{"compound": "MoO₆Ta₂V", "space_group": "R3, #146", "method": "vdW-DF", "maximum spin magnetic moment on a single atom [Bohr magnetons]": 2.061}
{"compound": "NiO", "space_group": "R-3m, #166", "lab value": "ordered moment 1.8 μB (NaCl type, rhombohedrally distorted, for Ni)", "method": "PBE+U", "maximum spin magnetic moment on a single atom [Bohr magnetons]": 1.601}
{"compound": "CdCl2-type Cl₂Co", "system": "sheet, 1 monolayer", "method": "r2SCAN+rVV10", "maximum spin magnetic moment on a single atom [Bohr magnetons]": 2.626}
{"compound": "GeN₄Si₂", "space_group": "I-42d, #122", "system": "neutral Si-site vacancy, 28-site supercell", "method": "DFT (PBE)", "remark": "doubtful", "maximum spin magnetic moment on a single atom [Bohr magnetons]": 0.471}